| formula | space group | system | functional | remark | result |
|---|---|---|---|---|---|
| Sn2Pt3CoU4 | Amm2 | - | r2SCAN+SOC | doubtful | average DOS within approximately ±0.4 eV of the Fermi level 1.311 states/eV per atom; maximum site-projected spin moment 2.022 Bohr magnetons; magnitude of the largest atomic orbital magnetic moment 1.426 Bohr magnetons |
| Ni3Ru3GeSi2 | P-62m | - | OFR2 | - | average DOS within approximately ±0.4 eV of the Fermi level 0.754 states/eV per atom |
| WTa7C4 | Pm | neutral C self-interstitial (C_i), 24-atom cell | rMS-RPBEl | - | average DOS within approximately ±0.4 eV of the Fermi level 0.322 states/eV per atom |
| Al8CuMoTa | Cm | neutral vacancy on the Al sublattice (V_Al) (next to 8 Al, 1 Mo and 3 Ta), 33-atom cell | LDA | - | average DOS within approximately ±0.4 eV of the Fermi level 0.334 states/eV per atom |